DFT results

1. otherwise hydrogen-covered Si0.25Ge0.75(001)-(2×1) surface, reaction Cl* + H* → HCl(g) (recombinative desorption) at neighbouring atoms of two dimers in one row (Si-Cl and Si-H), 2.51 nm² surface cell: r2SCAN+rVV10 (remark: one random arrangement of the alloy) Cl-H distance at the transition state (a bond that the reaction forms) 1.35 Å, Si-H distance at the transition state (a bond that the reaction breaks) 2.20 Å, Si-Cl distance at the transition state (a bond that the reaction breaks) 3.45 Å, lower bound on the transition state's imaginary frequency 125 cm-1
2. otherwise bare Ge0.875Sn0.125(001)-2×1 surface, biaxially strained by −1.9% to match the in-plane lattice of Ge, reaction Cl* + H* → HCl(g) (recombinative desorption) at neighbouring atoms of two dimers in one row (Ge-Cl and Ge-H), 2.56 nm² surface cell: r2SCAN+rVV10 (remark: one random arrangement of the alloy; the saddle may be that of another motion) Cl-H distance at the transition state (a bond that the reaction forms) 1.29 Å, Ge-H distance at the transition state (a bond that the reaction breaks) 3.63 Å, Ge-Cl distance at the transition state (a bond that the reaction breaks) 2.88 Å, lower bound on the transition state's imaginary frequency 176 cm-1
3. H-terminated 4H-SiC(11-20), reaction Cl(g) + H* → HCl(g) (abstraction by a radical) at a surface Si atom, 1.07 nm² surface cell: r2SCAN+rVV10 (remark: other bonds change too) Cl-H distance at the transition state (a bond that the reaction forms) 2.25 Å, Si-H distance at the transition state (a bond that the reaction breaks) 1.54 Å, lower bound on the transition state's imaginary frequency 251 cm-1
4. H-covered Ge(110) surface, apart from the reacting sites, reaction GeCl3* + H* → GeCl2* + HCl(g) (elimination from an adsorbed fragment; the group's Cl leaves with the other site's H) at two bonded surface atoms (Ge-GeCl3 and Ge-H), 1.36 nm² surface cell: r2SCAN+rVV10 Cl-H distance at the transition state (a bond that the reaction forms) 1.36 Å, Ge-Cl distance at the transition state (a bond that the reaction breaks) 3.06 Å, Ge-H distance at the transition state (a bond that the reaction breaks) 2.14 Å, lower bound on the transition state's imaginary frequency 72 cm-1